crystal & symmetry & case & theory & remark & result \\
\hline
In$_{3}$Pt$_{2}$ & No. 12 & - & HSE06 hybrid DFT & - & density of states within about 0.4 eV of the Fermi level 0.190 states/eV per atom \\
Ag2Al2SSe3 & C2 & - & DFT-LDA & doubtful: it includes the strain energy of another functional's geometry & energy of formation -0.61 eV per atom \\
Cs2 Mg1 Pb1 Te4 & I$\bar{4}$2m, No. 121 & - & DD-r2SCANH & - & theoretical smallest direct gap 1.812 eV \\
delafossite CuInO2 & R-3m & -1.5% uniaxial strain along [11-20] & HSE06 hybrid DFT & - & theoretical band gap 1.71 eV \\
perovskite KZnF$_{3}$ & No. 221 & at a pressure of 10 GPa & DFT (PBEsol) & - & lowest optical phonon at the zone centre (negative if imaginary) 148.1 cm⁻¹ \\
ScHfAuZn & No. 99 & - & DFT (PBEsol) & - & energy of formation -0.47 eV per atom \\
TiGaSi & No. 63 & +1.2% (001) biaxial strain & HSE06 hybrid DFT & - & theoretical band gap 0.00 eV \\
CaLi2SiSTe3 & Cm & - & r2SCAN meta-GGA & - & volume 26.8 Å³ per atom \\
ordered Sn$_{0.5}$Ge$_{0.25}$Si$_{0.25}$ & No. 25 & uniaxial strain ε = -0.75% along [010] & rMS-RPBEl & - & theoretical band gap 0.00 eV \\
ScGeSe3 & Cmc21 & -0.5% biaxial strain in the (010) plane & r2SCAN+rVV10 & - & volume 23.8 Å³ per atom \\
ZrNbSe$_{2}$Te$_{2}$ & No. 10 & - & r2SCAN+D3(BJ) & - & energy of formation -1.00 eV per atom \\
CsZnAs & No. 129 & - & N12-SX & - & theoretical smallest direct gap 0.418 eV \\
ScTaB2 & Amm2 & - & r2SCAN+D3(BJ) & - & volume 11.9 Å³ per atom \\
WTi$_{3}$C$_{4}$ & No. 25 & - & HSE06 hybrid DFT & - & theoretical band gap 0.00 eV \\
Ba$_{4}$AuGa & No. 123 & - & MACE-MPA-0 (machine-learned potential) & without LO-TO splitting & top optical phonon 107 cm⁻¹ \\
CsNO$_{2}$ & No. 8 & - & DFT (PBEsol) & doubtful & mean electron mass 6.57 electron masses \\